Computed values

compound & case & theory & remark & result \\
\hline
ring-C6 adsorbed on Ru(10-15) & ring-C6: a ring of bare carbon atoms & r2SCAN+rVV10//rev-vdW-DF2 & the same calculation in rev-vdW-DF2 missed its lab check & formation energy (against CH4(g) and H2(g)) 10.29 eV \\
a-InGaZnO (In:Ga:Zn = 1:1:4) with one O atom replaced by Cl & originally four-coordinate O site, 1.84 Å to Ga, 1.99 Å to Zn, 2.18 Å to In, 2.25 Å to Zn, Fermi level at the bottom of the conduction band, ½Cl2 and ½O2 as references & r2SCAN meta-GGA & a learned potential made the glass; not checked against measurements; one site in one model; in a larger cell the conduction band may take its electrons & formation energy (charge -1) 2.93 eV \\
chain-C6 adsorbed on Si-terminated tetragonal MoSi2(112) & chain-C6: a chain of bare carbon atoms & r2SCAN+rVV10//rev-vdW-DF2 & the same calculation in rev-vdW-DF2 missed its lab check & formation energy (against CH4(g) and H2(g)) 11.02 eV \\
CHNH2 adsorbed on Mo(321) & - & rev-vdW-DF2 & this method missed its lab check & formation energy (against CH4(g), NH3(g) and H2(g)) 0.36 eV \\